compound, symmetry, system, functional, result
PtCoGa, P1̄, -, PBEsol+DMFT, largest persistent d-electron local moment in the paramagnet 1.277 Bohr magnetons; largest instantaneous d-electron local moment 1.723 Bohr magnetons; quasiparticle mass enhancement factor m*/mb 3.275
Pd₄Ag₅ (001) surface, I4/mmm, film thickness 6.0 Å, PBEsol+DMFT, largest persistent d-electron local moment in the paramagnet 0.012 Bohr magnetons; largest instantaneous d-electron local moment 0.567 Bohr magnetons; quasiparticle mass enhancement factor m*/mb 1.027
Sm₂Ru₂O₇, Fd3̄m, -, PBEsol+DMFT, largest persistent d-electron local moment in the paramagnet 1.517 Bohr magnetons; largest instantaneous d-electron local moment 1.988 Bohr magnetons
Mg₄CoIr₃Sn₄, I4̄2m, -, PBEsol+DMFT, largest persistent d-electron local moment in the paramagnet 0.288 Bohr magnetons; largest instantaneous d-electron local moment 1.389 Bohr magnetons; quasiparticle mass enhancement factor m*/mb 1.169
Hf₃VS₈, P2/m, "neutral v_S center (site 3 of 4), 24 atoms/cell", PBEsol+DMFT, largest persistent d-electron local moment in the paramagnet 1.709 Bohr magnetons; largest instantaneous d-electron local moment 2.224 Bohr magnetons
manganese thiochromite (MnCr₂S₄), P1̄, -, PBEsol+DMFT, largest persistent d-electron local moment in the paramagnet 4.476 Bohr magnetons; largest instantaneous d-electron local moment 4.540 Bohr magnetons
Fe₅Ir, P4/mmm, -, PBEsol+DMFT, largest persistent d-electron local moment in the paramagnet 2.278 Bohr magnetons; largest instantaneous d-electron local moment 2.611 Bohr magnetons
InAuNiSn, P3m1, "neutral V_Sn center (site 2 of 3), 36 atoms/cell", PBEsol+DMFT, largest persistent d-electron local moment in the paramagnet 0.060 Bohr magnetons; largest instantaneous d-electron local moment 0.972 Bohr magnetons